Compound & Symmetry & System & Method & Remark & Result \\
\hline
W(110) slab, initially bare, with F surface coverage of 10.6 atoms per square nanometre & - & removal of one surface atom as WF6(g), cell area 0.85 nm² & r²SCAN+rVV10 & not checked against measurements; an upper bound & removal energy of the most easily removed site found, with surface species providing any ligands 6.81 eV \\
gallium arsenide & - & substitutional O impurity at the As site & HSE06 & a further charge may be stable; this method missed its lab check & upper limit of the stable charge-state range 1 e; lowest stable net charge -1 e \\
amorphous InGaZnO4 of low density (4.75 g/cm³) & - & O atom (bonded to 2 In, 1 Ga and 1 Zn; 2.41 Å from the defect) at an O vacancy (charge 0; the missing O was bonded to 2 In, 1 Ga and 1 Zn; nearest metals Ga at 2.0 Å, Zn at 2.5 Å, In at 2.6 Å, In at 2.9 Å and Zn at 3.3 Å) & LAK on r²SCAN geometries & such values missed their lab check; a learned potential made the glass & C_Q (e²qQ/h) of ¹⁷O -3.06 MHz \\
gaseous Ir(EtCp) & - & name: (ethylcyclopentadienyl)iridium & ωB97M-V without VV10//ωB97X-D3(BJ) & not checked against measurements & orientationally averaged static electronic polarizability 19.2 Å3 \\
Ru(CH$_3$NC(CH$_3$)NCH$_2$)* on Al-terminated RuAl(100) & - & - & optB88-vdW//rev-vdW-DF2 & the same calculation in rev-vdW-DF2 missed its lab check & formation energy relative to Ru(s), CH$_4$(g), NH$_3$(g) and H$_2$(g) 3.86 eV \\
bare (110) face of molybdenum & - & reaction Ru(tmm)(CO)3 → C7H5O3Ru* + H* (by C-H scission; Ru(tmm)(CO)3 = tricarbonyl(trimethylenemethane)ruthenium) at a full inhibitor layer of butanal (bound by butanal → C4H7O* + ½ H2; 5.9 per nm²), 1.54 nm² periodic slab, gas held at 10 Pa & transition-state theory on optB88-vdW//r²SCAN+rVV10 & not checked against measurements; a higher saddle may lie on the way; an unconfirmed saddle; the inhibitors move aside, over an unknown barrier; with estimated vibrations & Arrhenius activation energy referenced to the adsorbed state at 250 °C 3.19 eV; log k (base 10, k in s⁻¹) for the surface reaction from the adsorbed state at 250 °C -20.1; base-10 logarithm of the reverse rate coefficient in s⁻¹ at 250 °C 4.0; base-10 logarithm of the reactive sticking coefficient, 250 °C -33.1 \\
gas-phase dissociative ionization e⁻ + MoO(Me-amd)2 → Mo(Me-amd)2⁺ + O + 2 e⁻ & - & Me-amd: N,N'-dimethylacetamidinato & PBE0-D3(BJ)//ωB97X-D3(BJ) & not checked against measurements & thermochemical threshold at 0 K 12.12 eV \\
amorphous InZnO_x (In/Zn = 1/1) & - & Zn atom (bonded to 4 O; 2.42 Å from the defect) at interstitial H (charge -1; as H on metal; nearest metals Zn at 1.6 Å, In at 1.9 Å, Zn at 2.4 Å, Zn at 2.7 Å and In at 2.8 Å) & HSE06 on r²SCAN geometries & such values missed their lab check; a learned potential made the glass; usually not the lowest form at this charge & C_Q (e²qQ/h) of ⁶⁷Zn 27.2 MHz \\
the gas-phase dissociative ionization e⁻ + LaCl3(NH3) → LaCl2(NH3) + Cl⁺ + 2 e⁻ & - & - & CCSD(T)//ωB97X-D3(BJ) & not checked against measurements & thermochemical threshold at 0 K 18.43 eV \\
8-formula-unit SrTiO$_3$ perovskite supercell with 4 Ba substituted for Sr & - & one quasi-random cell, (001) film at +3% biaxial strain, space group Ama2 & r²SCAN+rVV10 & not checked against measurements; for one orientation of the dopants & CN_eff(Ba) 11.7; maximum deviation of barium from its ideal crystallographic position 0.14 Å; mean titanium–ligand distance 1.926 Å; shortest Ti bond length 1.839 Å; CN_eff(Ti) 4.9; maximum deviation of titanium from its ideal crystallographic position 0.27 Å \\
monoclinic (P21/c) HfO2 with Mn on 6.25% of the cation sites and compensating vacancies on 3.12% of the O sites & - & stress-free, one quasi-random Hf30Mn2O62 cell & PBEsol & not checked against measurements & energy relative to the polar orthorhombic Pca2_1 phase -55.2 meV per formula unit \\
polar orthorhombic Pca21 phase of HfO$_2$ in which yttrium replaces 12.5% of the cations, filling consecutive cation planes normal to c one at a time, and 3.12% of the oxygen atoms are removed for charge balance & - & 0 GPa, relaxed Hf$_{28}$Y$_4$O$_{62}$ supercell, single domain, 1-axis on the long axis, 3-axis on the polarization vector as defined from cubic fluorite & LDA & not checked against measurements; a more distorted form of the stress-free polar phase is lower & piezo coefficient d33 -2.4 pm/V; piezo coefficient d31 -0.6 pm/V; piezo coefficient d32 -1.4 pm/V; piezo coefficient d15 0.3 pm/V; piezo coefficient d24 7.7 pm/V; effective thin-film piezoelectric constant d33,f, clamped in plane, along c -3.08 pm/V \\
gas-phase reaction HfCpCl3 + Si(NH2)(OSiH3)3 → Hf(NH2)CpCl2 + SiCl(OSiH3)3 & - & second reactant: a molecular model of an amino group on oxide; surface modeled: silicon oxynitride & ωB97X-D3(BJ) & another of the model's groups binds in the highest saddle, which may lie too low & activation entropy at 298 K and 1 bar relative to the separated reactants on the singlet surface -276.7 J/(mol K); vibrational zero-point component of Δ‡H on the singlet PES referenced to the separated reactants 13.2 kJ/mol \\
O at an interstitial site in amorphous In-Ga-Zn oxide (In:Ga:Zn = 2:1:2 at. ratio) & - & at a site where it rests at charge 0 as a peroxide ion, with O bonded to Ga at 1.93 Å, In at 2.32 Å, In at 2.50 Å, and O bonded to Ga at 1.99 Å, Zn at 2.05 Å & HSE06 & a learned potential made the glass; not checked against measurements, and a related check on crystals missed; one site in one model; includes a lasting rearrangement of the glass & (0/2-) thermodynamic transition level above the valence band edge 1.57 eV \\
the gas-phase protolysis SiH3N(CH3)2 + CH3OH → SiH3OCH3 + HN(CH3)2 & - & - & ωB97M-V//ωB97X-D3(BJ) & this method missed its lab check on activation energies & enthalpy of activation at 298 K (singlet pathway, from separated reactants) 51.3 kJ/mol \\
monoclinic hafnium oxide & P2$_1$/c, no. 14 & Ru interstitial, total magnetization (μB): 1 for q = -1, 0 for q = -2 & HISS + one-dimensional multiphonon theory with HSE06 coupling & one charge is never the lowest (negative U); such values missed their lab check badly, and real capture can be far faster & direct MPE electron capture cross section at 300 K (initial charge -1) 4.4e-18 cm² \\
amorphous In-Ga-Zn oxide (In:Ga:Zn = 1:1:4) & - & O atom (of those within 4 Å) whose 1s level changes most at an O vacancy holding one H (charge +1) & HSE06 on r²SCAN geometries & such values missed their lab check; a learned potential made the glass; some sites include a lasting rearrangement of the glass & mean magnitude of the ¹⁷O quadrupolar coupling constant C_Q over 12 sites 3.04 MHz; smallest absolute ¹⁷O quadrupole coupling constant C_Q among 12 sites 1.09 MHz; maximum magnitude of the ¹⁷O quadrupolar coupling constant C_Q over 12 sites 5.79 MHz; 1σ scatter of absolute ¹⁷O C_Q values over 12 sites 1.47 MHz; mean absolute nuclear quadrupole coupling constant C_Q of oxygen-17 across the 3 sites bonded to 1 gallium and 3 zinc neighbours 3.18 MHz; mean absolute nuclear quadrupole coupling constant C_Q of oxygen-17 across the 3 sites bonded to 2 indium and 2 zinc neighbours 2.52 MHz \\
wurtzite GaN with 50% Sc on the cation sublattice, the Sc atoms filling neighboring basal planes in turn & - & Ga$_{24}$Sc$_{24}$N$_{48}$ supercell, zero stress & r²SCAN+rVV10 & - & crystal volume per cation-sublattice site 25.59 Å3; axial ratio 1.591; mean u parameter 0.3834 \\
gas-phase reaction TiCp(OMe)3 → TiCp(OMe)2 + OMe & - & - & PBE0-D3(BJ) & - & Ti-L bond length in the reactant (L = leaving ligand, bound through O) 1.812 Å; total Wiberg-Mayer bond index to the leaving ligand 0.95; relaxed stretching force constant of the bond being broken 296 N/m; q$_{Bader}$(LG), reactant (LG = leaving group) -0.58 e; non-ZPE-corrected dissociation energy to fragments in their unrelaxed geometries 393 kJ/mol \\
beta-silicon carbide & - & substitutional Sc impurity at the C site, charge state +3, off-site Sc (interstitial–vacancy-like), free-carrier scattering neglected, defect concentration 1×10²⁰ cm⁻³ & PBEsol (partly with r²SCAN force constants) + T-matrix and Boltzmann transport & the same calculation in r2SCAN missed its lab check on dopants that give free carriers; the defect's scattering is probably a little low; from a small supercell, whose images affect the defect strongly & phonon thermal conductivity at 200 K 187 W/m-K; phonon thermal conductivity at 400 K 122 W/m-K; phonon thermal conductivity at 600 K 93.4 W/m-K \\
Cu in place of one Ni atom in the top plane of the ferromagnetic Ni(111) surface & - & - & RPBE on rescaled rev-vdW-DF2 geometries & the same calculation in rev-vdW-DF2 missed its lab check on pure metals & substitution energy of Cu for Ni relative to solid Cu and ferromagnetic bulk Ni -0.07 eV; E$_{seg}$ (vs. equivalent site 4.0 Å deep, negative when this site is preferred) -0.27 eV \\
N vacancy near the h-BN/monolayer WSe$_2$ interface & - & 1.9 Å into the h-BN from interface 1, total charge +2, reaction: H in the N vacancy → the vacancy + H on a nearby anion & r²SCAN+rVV10 + harmonic transition-state theory & one path at one site in one model; only H's modes are counted; no tunnelling; not checked against measurements & k$_H$/k$_D$ for the forward reaction at 125 °C 1.6; k$_H$/k$_D$ for the forward reaction at 400 °C 1.5; k$_r$,H/k$_r$,D at 125 °C 4.6; k$_r$,H/k$_r$,D at 400 °C 2.5 \\
surface reaction Ru(C$_2$H$_5$)(CO)$_2$_ads → Ru(C$_2$H$_5$)(CO)_ads + CO_ads over Ru(0001) & - & - & rev-vdW-DF2 & this method puts whole depositions too far uphill & energy change of the surface reaction, each species adsorbed on its own -0.03 eV \\
bare α-Al2O3(0001) & - & surface O atom (bonded to 5 Al; 2.2 Å below the adsorbate-free surface's top heavy atom; one of 2 alike) beside reacted AlEt3 (split into C2H5Al (on O) and 2 × C2H5 (on Al)), coverage 0.73 per nm² & HSE06 ΔSCF on r²SCAN+rVV10 geometries & its lab check passed, but had no case like this; other products may be lower & E$_B$(O 1s) (adsorbate-free surface E$_{vac}$ = 0, calibrated to one experimental line) 535.63 eV; ΔE$_B$(O 1s) relative to the substrate line 0.39 eV \\
a shorted capacitor of tetragonal (P4mm) PbTiO3 (001) between Pt(001) electrodes & - & 17 cation planes thick, ending in TiO2, at -2% biaxial strain, fcc Pt strained to fit the film, abrupt single-domain model, at the interface that the polarization points away from & r²SCAN+rVV10 & not checked against measurements & number of contacts per unit area between film O and electrode Pt atoms 13.8 per nm²; shortest O(film)–Pt(electrode) distance 2.05 Å; average O(film)–Pt(electrode) contact distance 2.05 Å; number of contacts per unit area between film Ti and electrode Pt atoms 27.7 per nm²; shortest Ti(film)–Pt(electrode) distance 3.11 Å; average Ti(film)–Pt(electrode) contact distance 3.11 Å \\
B20 PdGa & - & r2SCAN-optimized geometry & HSE06 + Boltzmann transport with a constant mean free path & the same calculation in r2SCAN missed its lab check & ordinary R$_H$ at 295 K (low-field limit, negative if electron-like) 6.02 ×10⁻¹⁰ m³/C \\
OH-terminated amorphous Ta$_2$O$_5$ (4.7 OH nm⁻²) & - & reaction O-H* + MoO2(acac)2 → O-MoO(OH)(acac)2* (MoO2(acac)2 = bis(acetylacetonato)dioxomolybdenum), 1.27 nm² periodic slab, gas held at 10 Pa & transition-state theory on r²SCAN+rVV10 & this method missed its lab check on sticking probabilities; one patch of a glass that a learned potential made; the product can fall back, so it assumes a further step that takes 1 s; the slab has a lower form; with estimated vibrations & common logarithm of the net per-site reaction rate in s⁻¹ at 150 °C, competition from other reactions ignored -10.8; common logarithm of the net per-site reaction rate in s⁻¹ at 250 °C, competition from other reactions ignored -8.9; common logarithm of the net per-site reaction rate in s⁻¹ at 350 °C, competition from other reactions ignored -10.0; common logarithm of the net per-site reaction rate in s⁻¹ at 450 °C, competition from other reactions ignored -11.1 \\
OH-terminated amorphous SiO$_2$ (4.1 OH nm⁻²) & - & reaction O-H* + WCl5 → O-WCl4* + HCl at a full inhibitor layer of acetic acid (bound by AcOH + OH* → C2H3O2* + H2O; 3.4 per nm²), supercell area of 1.45 nm² & r²SCAN+rVV10 & one patch of a glass that a learned potential made; the slab has a lower form & d$_{TS}$(H–Cl), reacting atoms 1.34 Å; d$_{TS}$(W–O), reacting atoms 2.12 Å; d$_{TS}$(O–H), reacting atoms 1.65 Å; d$_{TS}$(W–Cl), reacting atoms 2.68 Å \\
adsorbate-free Ta (110) facet & - & O atom (in OH; bonded to H, and to 3 Ta of the surface) of reacted H2O (split into OH (on Ta) and H (on Ta)), areal coverage of 0.81 per square nanometer & r²SCAN on r²SCAN+rVV10 geometries & other products may be lower & atoms-in-molecules (AIM) charge on O in the ground state -1.39 e; Bader charge on core-ionised O, counting the hole's positive charge -0.96 e; change in adsorbate Bader electron population from the ground state to the core-hole state (overestimates electron transfer) 0.41 \\
gaseous (1,5-cyclooctadiene)(ethylcyclopentadienyl)iridium (Ir(EtCp)(cod)) & - & C atom (bonded to H, 2 C and Ir; C-C 1.44 to 1.53 Å, C-Ir 2.11 Å; one of 4 alike), in the isolated-molecule limit & r²SCAN on r²SCAN+rVV10 geometries & - & atoms-in-molecules (AIM) charge on C in the ground state -0.12 e; Bader charge on core-ionised C, counting the hole's positive charge -1.09 e; difference between the highest and lowest initial-state C 1s shifts of like atoms 0.05 eV \\
Ruddlesden-Popper Sr2TiO4 with 2 La for Sr and 2 Al for Ti in 4 formula units & - & lowest arrangement found, stress-free, space group Pmma & r²SCAN+rVV10 & not checked against measurements & relative contribution of O orbitals to the VB edge 0.97; Ti character of the CBM 0.85; O character of the CBM 0.09 \\
reaction HN(CH3)2* → N(CH3)2* + H* on Si-terminated tetragonal MoSi2(112) precovered with 2.4 N(CH3)2 per nm² & - & A = 1.24 nm² & harmonic transition-state theory on optB88-vdW//rev-vdW-DF2 & the same calculation in rev-vdW-DF2 missed its lab check on clean surfaces' barriers; any barrier to entering the layer is left out & log10 γ (reaction probability per gas-phase collision with the surface, no blocking by the layer, 300 °C) -1.0 \\